First-principles data

Calculations on Ga2NAs [#160] (pressurized to 6 GPa) with DFT (r2SCAN) yield a change in volume of -5.181 %.
With DFT (r2SCAN), we obtain for Ni2BaP2 [#139] (pressurized to 1.5 GPa) a change in volume of -1.752 %.
With DFT (r2SCAN), we obtain for ZnCoMn2 [#99] (pressurized to 2.5 GPa) a change in volume of -2.725 %.
Calculations on In6Zr3HfMg2 [#107] (pressurized to 3 GPa) with DFT (r2SCAN) yield a change in volume of -3.454 %.
With hybrid DFT (HSE06), we obtain for SiGe7 [#115] (pressurized to 8 GPa) a change in volume of -8.287 %.
Calculations on ZnCd3S2Te2 [#156] (pressurized to 6 GPa) with hybrid DFT (HSE06) yield a change in volume of -9.306 %.
Calculations on SnGe6Si [P3m1] (at 1 GPa) with DFT (r2SCAN) yield a change in volume of -1.405 %.
With hybrid DFT (HSE06), we obtain for SiGe [#156] (pressurized to 1.5 GPa) a change in volume of -1.679 %.
With r2SCAN+D3(BJ), we obtain for Au2BrI [P-421m] (at 0.5 GPa) a change in volume of -2.480 %.
With DFT (r2SCAN), we obtain for Al2AuAgO4 [#187] (pressurized to 5 GPa) a change in volume of -2.550 %.
With DFT (r2SCAN), we obtain for Mo3Nb5 [#123] (pressurized to 1.5 GPa) a change in volume of -0.699 %.
Calculations on Zn2RbBO3Cl2 [#155] (pressurized to 3 GPa) with DFT (r2SCAN) yield a change in volume of -9.413 %.
With r2SCAN+D3(BJ), we obtain for ZrHf2S4Te2 [#156] (pressurized to 1 GPa) a change in volume of -3.055 %.
With DFT (r2SCAN), we obtain for Al3Ga2P5 [#160] (pressurized to 4 GPa) a change in volume of -4.024 %.
Calculations on Al2PSb [#160] (pressurized to 1 GPa) with DFT (r2SCAN) yield a change in volume of -1.406 %.
With hybrid DFT (HSE06), we obtain for BSi2As [#122] (pressurized to 3 GPa) a change in volume of -2.430 %.
With r2SCAN+D3(BJ), we obtain for 1T-HfSe2 [P-3m1] (at 1.5 GPa) a change in volume of -4.127 %.
With DFT (r2SCAN), we obtain for Sn7Ge3PbSi [P3m1] (at 1.5 GPa) a change in volume of -2.854 %.
Calculations on PbZnCu2Se4 [#82] (pressurized to 6 GPa) with DFT (r2SCAN) yield a change in volume of -7.966 %.
Calculations on AlGaN2 [#156] (pressurized to 3 GPa) with DFT (PBEsol) yield a change in volume of -1.473 %.
With DFT (r2SCAN), we obtain for GaPtCoTi [#119] (pressurized to 4 GPa) a change in volume of -1.827 %.
With DFT (r2SCAN), we obtain for AlBNP [#156] (pressurized to 20 GPa) a change in volume of -8.968 %.
With DFT (r2SCAN), we obtain for Zr4CN3 [R-3m] (at 9 GPa) a change in volume of -3.267 %.
Calculations on Si4C3Ge [I-42m] (at 7.5 GPa) with hybrid DFT (HSE06) yield a change in volume of -3.914 %.
Calculations on ZnMgLi2H6 [#146] (pressurized to 6 GPa) with DFT (r2SCAN) yield a change in volume of -10.26 %.
With DFT (r2SCAN), we obtain for Ga2AgCuBr8 [#5] (pressurized to 6 GPa) a change in volume of -22.77 %.
Calculations on Al6As5Sb [P-4m2] (at 3 GPa) with DFT (r2SCAN) yield a change in volume of -3.756 %.
With DFT (r2SCAN), we obtain for wurtsalt ZrZnN2 (pressurized to 5 GPa) a change in volume of -2.410 %.
Calculations on F [R-3m] (at 4 GPa) with HSE06+D3 (remark: doubtful: two programs disagree under rVV10) yield a change in volume of -24.13 %.
Calculations on AlGaO3 [#160] (pressurized to 0.5 GPa) with rev-vdW-DF2 yield a change in volume of -0.782 %.
Calculations on As4Se3 [#166] (pressurized to 3 GPa) with r2SCAN+D3(BJ) yield a change in volume of -6.862 %.
Calculations on chalcopyrite GaCuSe2 (pressurized to 2 GPa) with DFT (r2SCAN) yield a change in volume of -2.636 %.